Calculated properties

dimerized Si(100) (2×1) with a single H chemisorbed on every dimer atom, one impact of a neutral 25 eV Ar atom, incident along the normal, aimed at a point 0.1 Å from the middle of the widest gap between the top atoms, on a line that passes 1.91 Å from Si 1.2 Å below the top and 0.15 Å from Si 2.5 Å below the top, slab at 0 K, at the moment of the greatest force on the projectile by r²SCAN (remark: not checked against measurements; one trajectory, not a mean) -> potential energy relative to the slab at rest and the projectile at infinity 13.73 eV
adsorbate-free W(100), one impact of a neutral 8 eV He atom, incident along the normal, on a line that passes 1.21 Å from W at the top and 1.58 Å from W at the top, slab at 0 K, at the moment of the greatest force on the projectile by r²SCAN (remark: not checked against measurements; one trajectory, not a mean) -> potential energy relative to the slab at rest and the projectile at infinity 7.25 eV
bare Pt(111), one impact of a neutral 6.8 eV Xe atom, incident at 30° from the normal, on a line that passes 1.91 Å from Pt at the top and 0.58 Å from Pt at the top, slab at 0 K, at the moment of the greatest force on the projectile by PBEsol on r2SCAN geometries (remark: not checked against measurements; one trajectory, not a mean) -> potential energy relative to the slab at rest and the projectile at infinity 2.94 eV